{"formula": "YSb(100) covered by Pd2Si(10-10)", "xc": "r²SCAN+rVV10", "separation work [J m-2]": 1.77, "minimum interfacial distance [angstrom]": 2.65, "contact potential difference Φ(film) − Φ(substrate) [eV]": 0.667}
{"formula": "Ca4Bi2O(001) covered by NaF(100)", "xc": "r²SCAN+rVV10", "separation work [J m-2]": 0.559, "minimum interfacial distance [angstrom]": 2.36, "interface dipole potential step ΔV [eV]": -1.34}
{"formula": "α-W(110) covered by NdCd(110)", "xc": "r²SCAN+rVV10", "separation work [J m-2]": 3.04, "minimum interfacial distance [angstrom]": 2.83, "contact potential difference Φ(film) − Φ(substrate) [eV]": -1.46}
{"formula": "BaTe2(112) covered by Pb(100)", "xc": "r²SCAN+rVV10", "remark": "this method failed a lab check: work of separation", "separation work [J m-2]": 0.559}
{"formula": "KBr(110) covered by HoTl(110)", "xc": "r²SCAN+rVV10", "remark": "this method failed a lab check: work of separation", "separation work [J m-2]": 0.550}
{"formula": "Cu3TaS4(110) covered by Ir(110)", "xc": "r²SCAN+rVV10", "remark": "this method failed a lab check: work of separation", "separation work [J m-2]": 2.28}
{"formula": "NaH(100) covered by IrAs3(110)", "xc": "r²SCAN+rVV10", "separation work [J m-2]": 1.16, "minimum interfacial distance [angstrom]": 1.65, "interface dipole potential step ΔV [eV]": 1.72}
{"formula": "Pmn21 Ag3PS4(010) on R-3m NaErS2(0001)", "xc": "r²SCAN+rVV10", "separation work [J m-2]": 0.709, "minimum interfacial distance [angstrom]": 2.57, "interface dipole potential step ΔV [eV]": 2.86}
{"formula": "CeO2(111) covered by GaP(111)B, coincidence cell 2", "xc": "r²SCAN+rVV10", "separation work [J m-2]": 0.987, "minimum interfacial distance [angstrom]": 1.80, "interface dipole potential step ΔV [eV]": 0.373}
{"formula": "monoclinic ZrO2(110) covered by HoTl(111)", "xc": "r²SCAN+rVV10", "remark": "this method failed a lab check: work of separation", "separation work [J m-2]": 1.87}
{"formula": "Cs2PtC2(10-10) covered by TbZn(111)", "xc": "r²SCAN+rVV10", "remark": "this method failed a lab check: work of separation", "separation work [J m-2]": 0.609}
{"formula": "Dy2O3(110) covered by Pb(110)", "xc": "r²SCAN+rVV10", "remark": "this method failed a lab check: work of separation", "separation work [J m-2]": 0.676}
{"formula": "NaCl(110) covered by Rb3AuO(110), coincidence cell 2", "xc": "r²SCAN+rVV10", "separation work [J m-2]": 0.458, "minimum interfacial distance [angstrom]": 2.16, "interface dipole potential step ΔV [eV]": -1.44}
{"formula": "HfPdSn(110) covered by CdZnTe2(112) [zincblende (110)], coincidence cell 2", "xc": "r²SCAN+rVV10", "separation work [J m-2]": 1.86, "minimum interfacial distance [angstrom]": 2.62, "interface dipole potential step ΔV [eV]": -0.335}
{"formula": "CaSb2O6(10-12) covered by Ti(0001), coincidence cell 3", "xc": "r²SCAN+rVV10", "remark": "this method failed a lab check: work of separation", "separation work [J m-2]": 6.38}
{"formula": "Cu2SiSe3(010) covered by RbLuS2(0001)", "xc": "r²SCAN+rVV10", "separation work [J m-2]": 0.483, "minimum interfacial distance [angstrom]": 3.29, "interface dipole potential step ΔV [eV]": -3.50}
{"formula": "P-3m1 Pr2O2Se(0001) on P-6m2 InSe(0001)", "xc": "r²SCAN+rVV10", "separation work [J m-2]": 0.444, "minimum interfacial distance [angstrom]": 3.36, "interface dipole potential step ΔV [eV]": 0.192}
{"formula": "AlN(11-20) covered by MgB9N(0001)", "xc": "r²SCAN+rVV10", "separation work [J m-2]": 2.27, "minimum interfacial distance [angstrom]": 1.54, "interface dipole potential step ΔV [eV]": 0.592}
{"formula": "VP(10-10) covered by Os(10-10)", "xc": "r²SCAN+rVV10", "separation work [J m-2]": 4.49, "minimum interfacial distance [angstrom]": 2.30, "contact potential difference Φ(film) − Φ(substrate) [eV]": 0.274}
{"formula": "tetragonal MoO2(100) covered by YPd3(100), coincidence cell 3", "xc": "r²SCAN+rVV10", "separation work [J m-2]": 1.86, "minimum interfacial distance [angstrom]": 2.10, "contact potential difference Φ(film) − Φ(substrate) [eV]": -2.31}
{"formula": "Cu2GeTe3(010) covered by Ti5Si4(100)", "xc": "r²SCAN+rVV10", "separation work [J m-2]": 2.07, "minimum interfacial distance [angstrom]": 2.31, "contact potential difference Φ(film) − Φ(substrate) [eV]": -0.817}
{"formula": "α-W(111) covered by ScGe2(010), coincidence cell 3", "xc": "r²SCAN+rVV10", "separation work [J m-2]": 4.36, "minimum interfacial distance [angstrom]": 2.48, "contact potential difference Φ(film) − Φ(substrate) [eV]": 0.876}
{"formula": "SrMg2As2(0001) covered by Bi2GeTe4(0001)", "xc": "r²SCAN+rVV10", "separation work [J m-2]": 0.472, "minimum interfacial distance [angstrom]": 2.95, "interface dipole potential step ΔV [eV]": 0.371}
{"formula": "P213 CoSi(100) on Cmc21 WP2(010)", "xc": "r²SCAN+rVV10", "separation work [J m-2]": 1.96, "minimum interfacial distance [angstrom]": 2.07, "contact potential difference Φ(film) − Φ(substrate) [eV]": -0.443}